First-principles data

## TlBi2 [No. 191]
r2SCAN+D3(BJ) results
density of states within about 0.2 eV of the Fermi energy: 0.456 states/eV per atom
⟨vF⟩: 10.84 10⁵ m/s